First-principles data

Q: What does r²SCAN+rVV10 give for a slab model of the orthorhombic Pca21 Hf0.5Zr0.5O2 (111) surface (free-standing, 5 cation layers) (c-axis polarization, alternating hafnium and zirconium planes, NH3 uptake of 1 per 45 Å² per side) (remark: not checked against measurements)?
A: The polar displacement at the film centre normalised to bulk, projected on the bulk polarisation direction is 77 %, the magnitude of the in-plane cation off-centering relative to the anions at the slab center is 0.222 Å and the cation off-centering with respect to the anion sublattice in the middle of the film, toward the positive face is 0.065 Å.

Task: estimate the r²SCAN+rVV10 result for a slab model of the orthorhombic Pca21 HfO2 (111) surface (free-standing, 2 cation layers) (polar axis along c, 4 H2O adsorbed on each surface per 45 Å² cell) (remark: not checked against measurements).
Answer: polar displacement at the film centre normalised to bulk, projected on the bulk polarisation direction 69 %, magnitude of the in-plane cation off-centering relative to the anions at the slab center 0.211 Å and cation off-centering with respect to the anion sublattice in the middle of the film, toward the positive face 0.048 Å

Task: estimate the r²SCAN+rVV10 result for a free-standing (011) film of 8 cation layers cut from polar orthorhombic (Pca21) ZrO2 (polar axis c, with 3 HF taken up on each face per 38 Å² cell) (remark: not checked against measurements).
Answer: polar displacement at the film centre normalised to bulk, projected on the bulk polarisation direction 67 %, magnitude of the in-plane cation off-centering relative to the anions at the slab center 0.202 Å and cation off-centering with respect to the anion sublattice in the middle of the film, toward the positive face 0.073 Å